Computed values

- Y<sub>3</sub>CuO(100) slab in Cmcm, 7.1 Å thick film: BEEF-vdW work function 3.07 eV
- Au<sub>2</sub>SnSb(11-20) slab in R3m, 6.2 Å thick film: HSE06 hybrid DFT work function 4.53 eV
- MnSnSe<sub>4</sub> in P2/m, freestanding sheet, N = 2 layers: PBEsol+SOC work function 5.61 eV
- Rh<sub>3</sub>Pd(110) slab in P4/mmm, 5.7 Å thick film: r2SCAN meta-GGA work function 4.95 eV
- SrIrZn<sub>2</sub>(10-10) slab in P6<sub>3</sub>/mmc, 7.4 Å thick film: HSE06 hybrid DFT work function 3.36 eV
- La<sub>5</sub>Ga<sub>4</sub>Al(101) slab in P4/mmm, 10.9 Å thick film: r2SCAN meta-GGA work function 3.18 eV
- PtIn<sub>4</sub>(101) slab in P4/nbm, 8.5 Å thick film: GGA-PBEsol work function 4.23 eV
- Pd<sub>6</sub>Cu<sub>2</sub>Ge(10-10) slab in P-62m, 12.5 Å thick film: HSE06 hybrid DFT work function 4.59 eV